When 3R-niobium diselenide (R3m, rhombohedral) (+1% biaxial strain in the (0001) plane, other dimensions held) is calculated with BEEF-vdW, the electronic DOS in a window of about ±0.2 eV centered on the Fermi energy is 1.004 states/eV per atom, the mean carrier speed at the Fermi energy is 2.061 10⁵ m/s, the strain energy E_s is 2.302 meV/atom and the average in-plane stress (tensile positive) is 1.631 GPa.